Computed values

crystal; case; theory; principal value of the isotropic elastic dipole tensor, P, for q = +1 and E_F = E_VBM (positive = expansive) [eV]
Si; Ti interstitial (Ti_i), global-minimum configuration found for each charge state; DD-r²SCAN; 5.5